Calculations on CsBa$_2$Sr$_2$Ca$_2$H$_5$S$_4$ in I4/mmm with DD-RSH-CAM with spin-orbit coupling yield a computed DD-RSH-CAM minimum direct gap minus fundamental gap of 0.18 eV.
Calculations on cesium tin fluoride in R3m with DD-RSH-CAM with spin-orbit coupling yield a computed DD-RSH-CAM minimum direct gap minus fundamental gap of 0.00 eV.
Calculations on ordered Zn$_2$In$_{0.75}$Ga$_{1.25}$O$_5$ in R3m with DD-RSH-CAM with spin-orbit coupling yield a computed DD-RSH-CAM minimum direct gap minus fundamental gap of 0.02 eV.
With DD-RSH-CAM with spin-orbit coupling, we obtain for BeGeAs$_2$ in I$\bar{4}$2d a computed DD-RSH-CAM minimum direct gap minus fundamental gap of 0.37 eV.
With DD-RSH-CAM with spin-orbit coupling, we obtain for ilmenite-type magnesium metastannate a computed DD-RSH-CAM minimum direct gap minus fundamental gap of 0.22 eV.